Computed values

| formula | space group | method | highest phonon energy [meV] |
|---|---|---|---|
| SrPtSb | P-6m2 | PBEsol with spin–orbit coupling | 25 |